First-principles data

We ran PBEsol on HSE06 geometries on a defect pair of a vacant N site and a Ge dopant on a Si site (Vac$_{\mathrm{N}}$–Ge$_{\mathrm{Si}}$) in beta-Si$_3$N$_4$ (space group P6$_3$/m, hexagonal) (charge 0, spin 1/2, on the N site with 3 Si at a mean 1.73 Å, about Cs symmetry, nucleus: Si with 3 N at 1.72 to 1.74 Å, with the most spin) (remark: the isotropic part lacks core polarization) and found that its isotropic ²⁹Si hyperfine coupling a is -518 MHz and its axial ²⁹Si hyperfine coupling b (A∥ = a + 2b) is -31.9 MHz.
We ran rev-vdW-DF2 on subsurface O_i in CuAl$_2$(001) (θ phase, Al termination) (most stable subsurface site within 2.15 Å of the surface, 1.4 O per nm²) and found that its largest displacement of a host atom is 0.27 Å and its strain energy of the host lattice is 0.36 eV.
We ran LAK + defect scattering theory on interstitial Al (Al$_{\mathrm{i}}$) in hexagonal Al$_5$W (space group P6$_3$22, hexagonal) (remark: not checked against measurements; only the initial slope, as a whole at.% may add far less; may not be converged with the cell's size; a host atom left its site as it relaxed; may depend on the cell's size; another form has nearly the same energy) and found that its residual resistivity in the dilute limit (averaged over directions) is 14.6 μΩ cm per at.%.
When tetragonal (P42/nmc) HfO2 with Si on 6.25% of the cation sites (clamped to the polar phase's (001) plane at 0% biaxial strain, in its own lowest orientation, one quasi-random Hf30Si2O64 cell) is calculated with HSE06 on r2SCAN+rVV10 geometries (remark: not checked against measurements; the tetragonal cell is distorted, and is tetragonal only on average), the calculated band gap (counting any defect levels) is 6.26 eV.